Calculated properties

Calculations on the neutral point defect V_W in 2H-WTe2 (μ_W at the W-rich limit) with r2SCAN+rVV10 yield a formation energy before geometry optimization of 3.60 eV and a Δμ_tot of 4 Bohr magnetons.

With r2SCAN, we obtain for the neutral point defect V_Ga in MAX-phase Nb2GaC (μ_Ga at the Ga-rich limit) a formation energy before geometry optimization of 2.71 eV and a Δμ_tot of 0.0 Bohr magnetons.

Calculations on a neutral Y vacancy in BaY2O4 [Pnma] (site 4c at 0.07 0.25 0.39, Y-rich) with r2SCAN yield a formation energy before geometry optimization of 14.96 eV and a Δμ_tot of 1 Bohr magnetons.

With r2SCAN, we obtain for the neutral point defect V_Zr in Zr5CuSn3 [P6_3/mcm] (6g site at (0.26, 0, 0.25), under Zr-rich conditions) a formation energy before geometry optimization of 3.16 eV and a Δμ_tot of 0.0 Bohr magnetons.

With r2SCAN, we obtain for the neutral point defect V_Ba in BaIrIn4 [Pmma] (μ_Ba at the Ba-rich limit) a formation energy before geometry optimization of 3.22 eV and a Δμ_tot of 0.0 Bohr magnetons.

With r2SCAN, we obtain for the neutral point defect V_Ni in gamma′-Ni3Al (μ_Ni at the Ni-rich limit) a formation energy before geometry optimization of 1.92 eV and a Δμ_tot of -0.6 Bohr magnetons.

Calculations on the neutral point defect V_Ga in A15 Mo3Ga (μ_Ga at the Ga-rich limit) with r2SCAN yield a formation energy before geometry optimization of 3.80 eV and a Δμ_tot of 0.0 Bohr magnetons.

With r2SCAN, we obtain for the neutral point defect V_Zn in SrZn11 [I4_1/amd] (4b lattice site, (x, y, z) = (0, 0.25, 0.38), Zn-rich chemical potential limit) a formation energy before geometry optimization of 0.80 eV.

Calculations on a neutral N vacancy in Sc4HfN5 [Immm] (site 4j at 0.5 0 0.3, N-rich) with r2SCAN yield a formation energy before geometry optimization of 4.89 eV and a Δμ_tot of 0.0 Bohr magnetons.

With r2SCAN, we obtain for the neutral point defect V_Ge in LaIrGe3 [I4mm] (2a site (0, 0, 0.58), Ge-rich conditions) a formation energy before geometry optimization of 1.98 eV and a Δμ_tot of 0.0 Bohr magnetons.

Calculations on a neutral As vacancy in α-quartz-type GaAsO4 [P3121] (As-rich) with r2SCAN yield a formation energy before geometry optimization of 13.08 eV and a Δμ_tot of 1 Bohr magnetons.

Calculations on the neutral point defect V_Ni in cubic Laves phase CeNi2 (μ_Ni at the Ni-rich limit) with r2SCAN yield a formation energy before geometry optimization of 1.83 eV and a Δμ_tot of 0.0 Bohr magnetons.

With r2SCAN+rVV10, we obtain for the neutral point defect V_S in Ge4Se3S [P-1] (μ_S at the S-rich limit) a formation energy before geometry optimization of 2.89 eV and a Δμ_tot of 0.0 Bohr magnetons.

With r2SCAN+rVV10, we obtain for the neutral point defect V_S in BiInS2 [C2/m] (4i site at (0.42, 0, 0.83), S-rich conditions) (remark: Another defect let the crystal relax to a form that is 5 meV per atom lower, so the crystal may be unstable, though in a metal so small a gain may come from the sampling of k-points) a formation energy before geometry optimization of 3.05 eV.

With r2SCAN, we obtain for the neutral point defect V_P in AgCu2PS4 [Pmn2_1] (μ_P at the P-rich limit) a formation energy before geometry optimization of 4.75 eV and a Δμ_tot of 1.1 Bohr magnetons.

Calculations on a neutral Ga vacancy in ZrV2Ga4 [I4/mmm] (Ga-rich) with r2SCAN yield a formation energy before geometry optimization of 2.56 eV and a Δμ_tot of 0.0 Bohr magnetons.

Calculations on the neutral point defect V_Sb in In4GeSb2Te [I-42m] (μ_Sb at the Sb-rich limit) with r2SCAN+rVV10 yield a formation energy before geometry optimization of 2.76 eV.

With r2SCAN, we obtain for the neutral point defect V_S in BaAg2GeS4 [I-42m] (μ_S at the S-rich limit) a formation energy before geometry optimization of 2.88 eV and a Δμ_tot of 0.0 Bohr magnetons.

With r2SCAN+rVV10, we obtain for a neutral Lu vacancy in LuNb6Cl18 [R-3] (Lu-rich) a formation energy before geometry optimization of 9.58 eV and a Δμ_tot of -3 Bohr magnetons.

With r2SCAN, we obtain for the neutral point defect V_Nb in GeNb3O6 [P6_3/mcm] (2a site (0, 0, 0.25), Nb-rich conditions) (remark: Another defect let the crystal relax to a form that is 14 meV per atom lower, so the crystal is unstable at 0 K) a formation energy before geometry optimization of 6.04 eV and a Δμ_tot of 0.0 Bohr magnetons.

Calculations on the neutral point defect V_Cu in CaCu3Co4O12 [Im-3] (μ_Cu at the Cu-rich limit) with r2SCAN+U yield a formation energy before geometry optimization of 5.46 eV.

Calculations on a neutral Zr vacancy in ZrCuSi [Pnma] (Zr-rich) with r2SCAN yield a formation energy before geometry optimization of 3.83 eV and a Δμ_tot of 0.0 Bohr magnetons.

With r2SCAN, we obtain for a neutral O vacancy in Sr5CaO6 [C2/m] (site 8j at 0.24 0.34 0.75, O-rich) a formation energy before geometry optimization of 7.07 eV and a Δμ_tot of 0.0 Bohr magnetons.

Calculations on a neutral Fe vacancy in FeCo4Ga3 [P4/mmm] (Fe-rich) with r2SCAN (remark: ends as Co on Fe's site beside a vacancy of Co) yield a formation energy before geometry optimization of 3.13 eV and a Δμ_tot of 1.8 Bohr magnetons.